Computed values

gaseous (SiH2O)3, name: cyclotrisiloxane; CCSD(T)//ωB97X-D3(BJ); IP_vert: 11.05 eV; IE_ad: 10.62 eV
gaseous GeH3(tBu), name: (tert-butyl)germane; B2GP-PLYP-D3(BJ)//ωB97X-D3(BJ) (remark: not checked against measurements); IP_vert: 9.71 eV; IE_ad: 8.69 eV